formula, symmetry, case, method, remark, result
Ti5Si3, P63/mcm, "Ag on Ti's site, the lowest of the inequivalent sites, rich limits set by the pure elements or spontaneous vacancies, ignoring other compounds", RPBE on r2SCAN geometries, not checked against measurements, "Ag impurity formation energy in the Ti-rich limit, referenced to bulk Ag 1.81 eV; Ag impurity formation energy in the Si-rich limit, referenced to bulk Ag 0.61 eV"
an extra Ru atom in porous organosilicate glass (SiCOH) with two methyl groups to three Si, -, "charge +2, Fermi level at mid-gap, mean over cells' lowest sites", r2SCAN, not checked against measurements; the glass is a bond-switching model, E_sol (ref. bulk Ru) 7.30 eV; incorporation energy relative to an isolated Ru atom 1.03 eV
Ta2N, P-31m, "interstitial Cl, most stable site, Cl takes a site of N and pushes that atom out, Cl next to 6 Ta and 1 N, host N displaced off the lattice sites, Cl taken from Cl2 gas", r2SCAN, "not checked against measurements; the lowest interstitial has a host atom off its site, which may take a high barrier to reach", energy of solution ΔE_sol (ZPE not included) 5.33 eV; ZPE-corrected solution energy 5.38 eV
interstitial Zn in a-SiN:H with 20 at.% H, -, "charge +2, Fermi level at mid-gap, mean over cells' lowest sites", DD-PBE0 on r2SCAN geometries, not checked against measurements; the glass is a bond-switching model; the guest binds to a flaw of the glass in some cells, incorporation energy relative to an isolated Zn atom 0.59 eV
tungsten silicide, "I4/mmm, tetragonal", Ni on the Si site (Ni_{Si}), optB86b-vdW on r2SCAN geometries, not checked against measurements; may not be converged with the cell's size, solution energy of Ni relative to bulk Ni and bulk Si 1.01 eV
excess La atom dissolved in P-doped SiO2 glass with P:Si of 1:8, -, "charge +1, Fermi level at mid-gap, mean over cells' lowest sites", DD-PBE0 on r2SCAN geometries, not checked against measurements; the glass is a bond-switching model, incorporation energy relative to an isolated La atom -7.26 eV
vanadium metal, "Im-3m, cubic", "one nitrogen atom captured by a single vacancy, N next to 5 V, including the vacancy's formation, N taken from N2 gas", r2SCAN+rVV10 on rescaled r2SCAN geometries, "not checked against measurements; run without spin, though r2SCAN would give the crystal moments; a site further from the vacancy may bind it more", energy of solution ΔE_sol (ZPE not included) -0.57 eV; E_sol incl. r2SCAN ZPE -0.55 eV
Mo2N, I41/amd, interstitial Ag, RPBE on r2SCAN geometries, "not checked against measurements; the host's order may not be its lowest; the perfect host can distort, which makes this less sure; the ideal crystal is unstable in this method; a lower, rearranged form of the interstitial may be missing", "dissolution energy of Ag, referenced to bulk Ag 5.47 eV"